Computed values

[r2SCAN meta-GGA] orthorhombic Ga₄Sb₂O₉ (space group Pbam): K0 = 108 GPa
[r2SCAN meta-GGA] rhombohedral nickel ruthenium aluminum silicide Ni₆RuAl₅Si₃ (space group R3m): K0 = 182 GPa
[r2SCAN meta-GGA] tetragonal niobium molybdenum germanide Nb₄MoGe₃ (space group I4/mcm): K0 = 201 GPa
[r2SCAN meta-GGA] post-perovskite CaRhO₃: K0 = 175 GPa
[r²SCAN+rVV10] hexagonal thallium hafnium telluride TlHf₄Te₅ (space group P6̄m2): K0 = 73 GPa
[r2SCAN meta-GGA] triclinic NaGeS₂ (space group P1̄): K0 = 19 GPa
[r2SCAN meta-GGA] orthorhombic Pb₃GeO₅ (space group Pmc2₁): K0 = 41 GPa
[r2SCAN meta-GGA] hexagonal silver beryllium vanadium oxide AgBe₄VO₇ (space group P6₃mc): K0 = 216 GPa
[r²SCAN+rVV10] rhombohedral strontium bismuth telluride Sr₅Bi₂Te₂ (space group R3): K0 = 34 GPa
[r²SCAN+rVV10] CsCuSiS3 (space group C2/m): K0 = 14 GPa
[r2SCAN meta-GGA] hexagonal dicalcium germanide (Ca₂Ge) (space group P6̄2m): K0 = 40 GPa
[r2SCAN meta-GGA] rhombohedral Na₃PO₃S (space group R3c): K0 = 43 GPa
[r2SCAN meta-GGA] Co2Ni3Te (space group P63/m): K0 = 114 GPa
[r2SCAN meta-GGA] trigonal manganese nickel indium nitride MnNi₂InN (space group P3̄m1): K0 = 164 GPa
[r2SCAN meta-GGA] TiNi6Si (space group Fm-3m): K0 = 225 GPa
[r2SCAN meta-GGA] TiB3O6 (space group P63cm): K0 = 41 GPa
[r2SCAN meta-GGA] Ba3In2O6 (space group R-3c): K0 = 96 GPa
[r2SCAN meta-GGA] trigonal HgSb₂O₆ (space group P3̄1m): K0 = 123 GPa
[r²SCAN+rVV10] orthorhombic Ba-Ag-Au compound Ba₃AgAu (space group Pnma): K0 = 22 GPa
[r²SCAN+rVV10] mitrofanovite Pt₃Te₄: K0 = 66 GPa
[r2SCAN meta-GGA] Mg3ZnIn8S16 (space group P2/m): K0 = 76 GPa
[r2SCAN meta-GGA] orthorhombic Sr-La-Al compound Sr₃LaAl₈ (space group Cmcm): K0 = 51 GPa
[r2SCAN meta-GGA] trigonal Ba₂₁OSe₆S₈F₁₂ (space group P3̄1m): K0 = 47 GPa
[r2SCAN meta-GGA] rhombohedral yttrium indium sulfide YInS₂ (space group R3̄m): K0 = 47 GPa
[r2SCAN meta-GGA] rhombohedral thallium zinc molybdenum oxide Tl₂Zn₃Mo₆O₁₆ (space group R3̄m): K0 = 55 GPa
[r2SCAN meta-GGA] tetragonal Pa₃SbN₄ (space group P4/mmm): K0 = 141 GPa
[r²SCAN+U] Na2NiSnO4 (space group P2/c): K0 = 116 GPa
[r2SCAN meta-GGA] Sc8C5F3 (space group P-4m2): K0 = 129 GPa
[r²SCAN+rVV10] monoclinic Be₂GeSiAs₄ (space group C2): K0 = 82 GPa
[r2SCAN meta-GGA] orthorhombic potassium iridium oxide KIr₃O₆ (space group Cmcm): K0 = 66 GPa
[r²SCAN+rVV10] monoclinic CaYZnSbO₆ (space group Pc): K0 = 165 GPa
[r2SCAN meta-GGA] orthorhombic rhenium boride Re₃B₄ (space group Cmcm): K0 = 354 GPa